Computed values

| crystal | space group | system | measured | theory | result |
|---|---|---|---|---|---|
| C6H10S | C2/c | - | - | r2SCAN+D4 | ρ_calc 1.16 g/cm3; E_hull (compound itself excluded from the hull) 172 meV atom⁻¹ |
| Ruddlesden–Popper Sr3V2O7 | I4/mmm | - | - | r2SCAN | ρ_calc 5.33 g/cm3; E_hull (compound itself excluded from the hull) -1 meV atom⁻¹; atomization energy per atom 5.93 eV per atom; total density of states (TDOS) at EF 0.22 per eV per atom |
| strontium dialuminate | C2/c, #15 | - | SrAl4O7 (β, orthorhombic, Cmme): density = 4.84 g/cm³ (single crystal, X-ray density, phase prepared at high pressure) | r2SCAN | ρ_calc 3.25 g/cm3; E_hull (compound itself excluded from the hull) 13 meV atom⁻¹; atomization energy per atom 6.32 eV per atom |
| Mn7C3 | Pnma | - | density = 7.356 g/cm³ (X-ray) | r2SCAN | ρ_calc 6.83 g/cm3; E_hull (compound itself excluded from the hull) 86 meV atom⁻¹; atomization energy per atom 4.54 eV per atom; total density of states (TDOS) at EF 0.51 per eV per atom |
| SrAu2 | Imma, #74 | - | - | r2SCAN | ρ_calc 10.79 g/cm3; atomization energy per atom 3.67 eV per atom; total density of states (TDOS) at EF 0.281 per eV per atom |
| UMg3Ni8 | R3m, #160 | no spin | - | r2SCAN | ρ_calc 8.21 g/cm3; atomization energy per atom 4.17 eV per atom; total density of states (TDOS) at EF 0.74 per eV per atom |
| Sr2ZnSn3 | P6_3/mmc, #194 | - | - | r2SCAN | ρ_calc 5.42 g/cm3; E_hull (compound itself excluded from the hull) -4 meV atom⁻¹; atomization energy per atom 3.09 eV per atom; total density of states (TDOS) at EF 0.07 per eV per atom |
| Y5Ru19P12 | P-62m | - | - | r2SCAN | ρ_calc 8.54 g/cm3; E_hull (compound itself excluded from the hull) -33 meV atom⁻¹; atomization energy per atom 5.96 eV per atom; total density of states (TDOS) at EF 0.42 per eV per atom |
| LaFe2Al2B | P4/mmm, #123 | - | - | r2SCAN | ρ_calc 5.49 g/cm3; E_hull (compound itself excluded from the hull) 111 meV atom⁻¹; atomization energy per atom 4.73 eV per atom; total density of states (TDOS) at EF 0.37 per eV per atom |
| W2Si | I4/mcm, #140 | - | - | r2SCAN | ρ_calc 15.20 g/cm3; atomization energy per atom 7.00 eV per atom; total density of states (TDOS) at EF 0.537 per eV per atom |
| Sr2GdCu3O7 | Pmmm, #47 | - | - | r2SCAN | ρ_calc 6.48 g/cm3; E_hull (compound itself excluded from the hull) 21 meV atom⁻¹; atomization energy per atom 5.07 eV per atom; total density of states (TDOS) at EF 0.18 per eV per atom |
| zinc-blende copper monochloride | - | - | density = 4.136 g/cm³ (zincblende), cohesive energy = 144.4 kcal/mol (298 K) | r2SCAN+rVV10 | ρ_calc 4.36 g/cm3; E_hull (compound itself excluded from the hull) 54 meV atom⁻¹; atomization energy per atom 3.30 eV per atom |
| SrMnF5 | C2/c, #15 | - | - | r2SCAN+U | ρ_calc 3.50 g/cm3; E_hull (compound itself excluded from the hull) -8 meV atom⁻¹ |
| Ca2Au4Ga3 | Cmce, #64 | - | - | r2SCAN | ρ_calc 10.07 g/cm3; E_hull (compound itself excluded from the hull) 30 meV atom⁻¹; atomization energy per atom 3.53 eV per atom; total density of states (TDOS) at EF 0.37 per eV per atom |
| FeTiTaO6 | P4_2nm, #102 | - | - | r2SCAN+U | ρ_calc 6.44 g/cm3; E_hull (compound itself excluded from the hull) 15 meV atom⁻¹ |
| ferroelectric barium aluminum oxide | - | - | - | r2SCAN | ρ_calc 4.07 g/cm3; E_hull (compound itself excluded from the hull) -23 meV atom⁻¹; atomization energy per atom 6.27 eV per atom |